Simulation summary

DFT (PBE) gives a neutral S-on-Se antisite (next to 3 Nb) in WNbS2Se2 [P3m1] (24-atom cell, from the pure elements) (remark: doubtful: it includes the strain energy of another functional's geometry) a ΔE_f of -0.54 eV.
DFT (PBE) predicts that a neutral P self-interstitial (P_i) in InAl3P4 [P3m1, No. 156] (32-atom cell, μ_i = μ_i(pure element)) has a ΔE_f of 2.93 eV.
DFT (PBE) gives a neutral B vacancy (VB) (site 2 of 2) in LaLuRh6B4 [P6/mmm, No. 191] (36-atom cell, μ_i = μ_i(pure element)) a ΔE_f of 0.69 eV.
optB88-vdW gives a neutral Se vacancy (VSe) (site 1 of 4) in TaMo3S4Se4 [P3m1, No. 156] (36-atom cell, μ_i = μ_i(pure element)) (remark: doubtful: it includes the strain energy of another functional's geometry) a ΔE_f of 2.66 eV.
PBEsol+D3 predicts that a neutral Cs vacancy (VCs) in rhombohedral perovskite CsGeI3 (45-atom cell, μ_i = μ_i(pure element)) (remark: doubtful: it includes the strain energy of another functional's geometry) has a ΔE_f of 4.27 eV.
SevenNet-0 (machine-learned potential) predicts that a neutral Si vacancy (VSi) in TaSiC2 [R3m, No. 160] (28-atom cell, μ_i = μ_i(pure element)) has a ΔE_f of 5.04 eV.
r2SCAN meta-GGA predicts that a neutral Hg-on-Se antisite (HgSe) (next to 4 Hg) in CdHg2Se3 [P3m1, No. 156] (24-atom cell, μ_i = μ_i(pure element)) has a ΔE_f of 1.79 eV.
DFT (PBE) gives a neutral Te-on-Sb antisite (TeSb) in a sheet of Sb2Te3 (35-atom supercell, Te-rich conditions) a ΔE_f of 0.78 eV.
rSCAN gives a neutral Ti-on-Hf antisite in HfTiCO [R3m] (28-atom cell, from the pure elements) (remark: doubtful: it includes the strain energy of another functional's geometry) a ΔE_f of 0.04 eV.
PET-OMat-S (machine-learned potential) gives a neutral Al vacancy (site 1 of 2) in Sc5Al3N8 [Cmm2] (32-atom cell, from the pure elements) a ΔE_f of 7.64 eV.
MACE-MPA-0+D3(BJ) (machine-learned potential) predicts that a neutral Cd vacancy (VCd) in H2CdO2 [P-3m1, No. 164] (30-atom cell, μ_i = μ_i(pure element)) has a ΔE_f of 4.97 eV.
PET-OMat-S (machine-learned potential) gives a neutral Ti vacancy (VTi) in TiMoCoAl5 [P4/mmm, No. 123] (32-atom cell, μ_i = μ_i(pure element)) a ΔE_f of 2.47 eV.
PET-OMAD-S (machine-learned potential) predicts that a neutral H interstitial defect (H_i) in C11b Hf2Cu (biaxially strained by -0.8% in the (001) plane, supercell of 27 atoms, copper-rich) has a ΔE_f of -0.54 eV.
r2SCAN meta-GGA gives a neutral O interstitial defect (O_i) in Ta2BP [R-3m, No. 166] (28-atom cell, μ_i = μ_i(pure element)) a ΔE_f of -0.74 eV.
PET-OMAD-S (machine-learned potential) predicts that a neutral Ge vacancy (VGe) (site 3 of 3) in Sn4SiGe3 [Pm, No. 6] (32-atom cell, μ_i = μ_i(pure element)) has a ΔE_f of 1.43 eV.
DFT (PBE) predicts that a neutral Al-on-Pt antisite (AlPt) in Mo6PtAl [Pm-3, No. 200] (32-atom cell, μ_i = μ_i(pure element)) (remark: doubtful: it includes the strain energy of another functional's geometry) has a ΔE_f of -0.03 eV.